ZnFeMoO4 (space group Imma)
functional: r²SCAN+U
calculated density: 5.87 g cm⁻³
energy above the convex hull of competing phases: 3 meV/atom

Cu2MgGeSe4 (space group Pc), light: sun, lifetime: 1, gap: HSE06, bands: semilocal
functional: HSE06, with r²SCAN's spin-orbit correction
theoretical band-gap energy (Eg) in the PV cell: 1.32 eV

NaCaNb3W3O18 (space group P-3m1)
functional: r²SCAN
shear modulus G: 87.8 GPa
Young's modulus E: 190 GPa

Cs2ZnGe4S10 (space group I-4)
functional: DD-RSH-CAM with spin-orbit coupling
theoretical Eg: 5.02 eV

PtIn2GeS5 (space group P-1)
functional: r²SCAN+rVV10
calculated density: 5.65 g cm⁻³
energy above the convex hull of competing phases: 155 meV/atom
cohesive energy: 3.95 eV per atom

FeGeS2 (space group Pnma)
functional: r²SCAN+rVV10
atomic volume: 20.1 Å3/atom

MoMnP (space group Pnma), double counting: fixed, bands: r2scan, kelvin: 600
functional: r²SCAN+DMFT at 600 K with a fixed double counting
relative DMFT spectral weight of the magnetic ions at the poorer gap edge (taken as 0 for no gap or a gap set by a wide band): 0.00 %

Y2S3 (space group P-4m2)
functional: r²SCAN+rVV10
formation energy from the elements: -2.38 eV per atom
expt.: Y2S3 (P21/m): formation enthalpy -1180 kJ/mol (298 K)

Mn4Rh2Cu2N (space group I4/mmm)
functional: r²SCAN
shear modulus G: 74 GPa
Young's modulus E: 192 GPa

SrCuIn5 (space group I4/mmm)
functional: r²SCAN
calculated density: 6.71 g cm⁻³
energy above the convex hull of competing phases: 24 meV/atom
cohesive energy: 2.81 eV per atom
Fermi-level density of states: 0.31 per eV per atom

Ba3ScInN4 (space group P21/m)
functional: r²SCAN+rVV10
largest local moment: 0.25 μB
saturation magnetization: 0.00 T
unsigned degree of spin polarisation at EF: 0.00 %
FM stabilisation energy against the most favourable competing order: -33 meV per magnetic atom

CsAgI2 (space group I4/mcm), (211) surface
functional: r²SCAN
surface formation energy: 0.11 J/m²

Cu5O4F (space group C2/c)
functional: r²SCAN
formation energy from the elements: -0.82 eV per atom

AgAuSe (space group C2/m)
functional: HSE06 with spin-orbit coupling
theoretical Eg: 0.00 eV

In2TeS2 (space group I41md)
functional: r²SCAN+rVV10
formation energy from the elements: -0.62 eV per atom

GdY3RuI5 (space group P1)
functional: r²SCAN
largest local moment: 7.04 μB
saturation magnetization: 0.00 T
FM stabilisation energy against the most favourable competing order: -9 meV per magnetic atom